DFT results

compound & symmetry & theory & K$_{0}$ [GPa] \\
\hline
MgZr(BO3)2 & R-3 & DFT-r2SCAN & 149 \\